{"compound": "C2H6P2S6", "space_group": "P21/c, #14", "method": "r2SCAN+rVV10", "formation energy from the elements [eV atom⁻¹]": -0.20}
{"compound": "ZnIn2Te4", "space_group": "I-4, #82", "method": "r2SCAN+rVV10", "magnetic moment [Bohr magnetons per atom]": 0.00}
{"compound": "TiW3 (0 0 1) surface", "space_group": "Immm, #71", "method": "RPBE", "remark": "on the TiW side of (001), next to Ti and W", "final-state energy EFS for H2O dissociation (adjacent fragments, RPBE) [eV]": -2.56}
{"compound": "DyRhCu", "space_group": "Imma, #74", "method": "r²SCAN", "average vacancy-set energy [eV]": 1.26}
{"compound": "Ba2Sn", "space_group": "Pnma", "method": "r2SCAN+rVV10", "D_calc [g/cm³]": 5.04, "ΔE vs. competing phases [meV atom⁻¹]": -63, "cohesive energy per atom [eV atom⁻¹]": 3.43}
{"compound": "Ti4CO (0 0 1) surface", "space_group": "Imma, #74", "method": "r²SCAN", "surface energy γ [J/m2]": 1.95}
{"compound": "La2ICl5", "space_group": "Pm", "method": "the study of doping limits (r2SCAN+rVV10, against HSE06's band edges)", "depth of the n-type pinning level below the bottom of the conduction band [eV]": -0.24, "p-type Fermi-level pinning energy above the valence-band maximum [eV]": 1.09}
{"compound": "B2 YCd (2 1 1) surface", "method": "r²SCAN", "E_vac − EF [eV]": 3.37}